At the DFT-LDA level, TaWCo₃Cu [R3m, rhombohedral] (remark: doubtful: the result may owe much to the strain of another method's geometry) shows a magnetic moment per atom of 0.13 μB per atom.